Simulation summary

| Formula | Space group | Theory | Result |
|---|---|---|---|
| Ru4AuAl5 | P4/mmm | r2SCAN | N_4d(EF) of Ru in states/(eV·Ru atom) 1.05; N_5d(EF) of Au in states/(eV·Au atom) 0.066; N_3p(EF) of Al in states/(eV·Al atom) 0.16 |
| Sc2CO | R-3m | r2SCAN | N_3d(EF) of Sc in states/(eV·Sc atom) 0.022; N_2p(EF) of C in states/(eV·C atom) 0.034; N_2p(EF) of O in states/(eV·O atom) 0.007 |
| Ba8Au5Ge | I-4 | r2SCAN | N_5d(EF) of Ba in states/(eV·Ba atom) 0.84; N_5d(EF) of Au in states/(eV·Au atom) 0.034; N_4s(EF) of Ge in states/(eV·Ge atom) 0.012; N_4p(EF) of Ge in states/(eV·Ge atom) 0.86 |
| MgNi3Al2 | P4/mmm | r2SCAN | N_3d(EF) of Ni in states/(eV·Ni atom) 0.57; N_3p(EF) of Al in states/(eV·Al atom) 0.27 |
| RhAl6Si2 | P-62m | r2SCAN | N_4d(EF) of Rh in states/(eV·Rh atom) 0.11; N_3p(EF) of Al in states/(eV·Al atom) 0.11; N_3p(EF) of Si in states/(eV·Si atom) 0.14 |
| Cu5AuGe2 | I4/mmm | r2SCAN | N_3d(EF) of Cu in states/(eV·Cu atom) 0.11; N_5d(EF) of Au in states/(eV·Au atom) 0.11; N_4s(EF) of Ge in states/(eV·Ge atom) 0.095; N_4p(EF) of Ge in states/(eV·Ge atom) 0.51 |
| ZrPd12Cu6 | R-3 | r2SCAN | N_4d(EF) of Zr in states/(eV·Zr atom) 0.30; N_4d(EF) of Pd in states/(eV·Pd atom) 0.41; N_3d(EF) of Cu in states/(eV·Cu atom) 0.13 |
| Sr3Pd2Zn3 | Cmcm | r2SCAN | N_4d(EF) of Sr in states/(eV·Sr atom) 0.64; N_4d(EF) of Pd in states/(eV·Pd atom) 0.12; N_3d(EF) of Zn in states/(eV·Zn atom) 0.006 |
| Sc2N | P6_3mc | r2SCAN | N_3d(EF) of Sc in states/(eV·Sc atom) 0.50; N_2p(EF) of N in states/(eV·N atom) 0.021 |
| Ti6AuSn | Pm-3 | r2SCAN | N_3d(EF) of Ti in states/(eV·Ti atom) 0.71; N_5d(EF) of Au in states/(eV·Au atom) 0.046; N_5s(EF) of Sn in states/(eV·Sn atom) 0.014; N_5p(EF) of Sn in states/(eV·Sn atom) 0.12 |
| Ni2RhIr | I-4m2 | r2SCAN | N_3d(EF) of Ni in states/(eV·Ni atom) 1.09; N_4d(EF) of Rh in states/(eV·Rh atom) 1.00; N_5d(EF) of Ir in states/(eV·Ir atom) 1.14 |
| Pt3Pb2Se2 | Cmcm | r2SCAN | N_5d(EF) of Pt in states/(eV·Pt atom) 0.16; N_6s(EF) of Pb in states/(eV·Pb atom) 0.048; N_6p(EF) of Pb in states/(eV·Pb atom) 0.26; N_4p(EF) of Se in states/(eV·Se atom) 0.087 |
| CaAu2Al | R-3m | r2SCAN | N_3d(EF) of Ca in states/(eV·Ca atom) 0.29; N_5d(EF) of Au in states/(eV·Au atom) 0.074; N_3p(EF) of Al in states/(eV·Al atom) 0.72 |
| MgPd5Al2 | Pbam | r2SCAN | N_4d(EF) of Pd in states/(eV·Pd atom) 0.12; N_3p(EF) of Al in states/(eV·Al atom) 0.30 |
| Ca2AgSn | P4/mmm | r2SCAN | N_3d(EF) of Ca in states/(eV·Ca atom) 0.28; N_4d(EF) of Ag in states/(eV·Ag atom) 0.031; N_5s(EF) of Sn in states/(eV·Sn atom) 0.032; N_5p(EF) of Sn in states/(eV·Sn atom) 0.57 |
| Ag3BiCd2O6 | C2/m | r2SCAN | N_4d(EF) of Ag in states/(eV·Ag atom) 0.079; N_6s(EF) of Bi in states/(eV·Bi atom) 0.001; N_6p(EF) of Bi in states/(eV·Bi atom) 0.00; N_4d(EF) of Cd in states/(eV·Cd atom) 0.005; N_2p(EF) of O in states/(eV·O atom) 0.035 |